According to HSE, SrCa6 (R-3) has an average volume per atom of 46.1 A^3/atom.